Simulation summary

Formula, System, Functional, Remark, Result
pristine rutile GeO2(110) after adsorption of 5.6 HF/nm², surface unit cell of 1.07 nm², r2SCAN+rVV10, from a provisional projection; sensitive to the slab's thickness, mean ICOHP of the intact back bonds to Ge before the modification (surface O bonded to 1 H of the added atoms) -7.64 eV; mean ICOHP of the intact back bonds to Ge after the modification (surface O bonded to 1 H of the added atoms) -5.25 eV
"germanium (111) surface, fully hydrogen-terminated with one H per top Ge atom, after adsorbing 9.6 H per nm²", surface unit cell of 1.25 nm², r2SCAN+rVV10, "a rebuilt layer, which a real surface needn't reach; from a provisional projection", mean ICOHP of the intact back bonds to Ge before the modification (lifted surface Ge bonded to 2 H of the added atoms) -5.29 eV; mean ICOHP of the intact back bonds to Ge after the modification (lifted surface Ge bonded to 2 H of the added atoms) -5.37 eV